{"compound": "Ta3In", "system": "film, in (110) orientation,, thickness ~7 Å, Mg replacing the outermost In atoms", "method": "HSE", "N(E) within ~0.2 eV of EF [states/eV per atom]": 0.738}
{"compound": "Sr3InAlSi2", "space_group": "Imm2", "system": "(010) surface, 11.9 Å film", "method": "LDA", "N(E) within ~0.2 eV of EF [states/eV per atom]": 0.423}
{"compound": "VTeSe4", "space_group": "P-1", "system": "2D form, 2-layer stack", "method": "r2SCAN+rVV10", "N(E) within ~0.2 eV of EF [states/eV per atom]": 0.332}
{"compound": "AuAg", "space_group": "P-6m2", "method": "r2SCAN+rVV10", "N(E) within ~0.2 eV of EF [states/eV per atom]": 0.275, "mean Fermi speed [10⁵ m/s]": 13.57}
{"compound": "MgHf2Ni2", "space_group": "P4/mbm", "system": "(100) facet, 10.8 Å thick film", "method": "HSE", "N(E) within ~0.2 eV of EF [states/eV per atom]": 0.546}
{"compound": "Ta11W", "space_group": "Cmmm", "system": "(010) surface, 20.8 Å film", "method": "r2SCAN+SOC", "N(E) within ~0.2 eV of EF [states/eV per atom]": 1.175}
{"compound": "CaTiSb2", "space_group": "R3m", "system": "(11-20) facet, 6.0 Å thick film", "method": "GGA-PBEsol", "N(E) within ~0.2 eV of EF [states/eV per atom]": 0.621}
{"compound": "CaCu9Cd2", "system": "film, in (100) orientation,, around 8 Å in thickness", "method": "LDA", "remark": "doubtful", "N(E) within ~0.2 eV of EF [states/eV per atom]": 0.338}